Computed values

Cu in place of one Pd atom 2.3 Å below the Pd(111) surface was studied in r2SCAN+rVV10 on rescaled rev-vdW-DF2 geometries (remark: the same calculation in rev-vdW-DF2 missed its lab check on pure metals), where its E_sub (Cu replacing Pd, solid Cu and Pd as references) equals -0.31 eV and its E_segr from a like site at 4.5 Å depth to this site (negative if exothermic) equals -0.04 eV.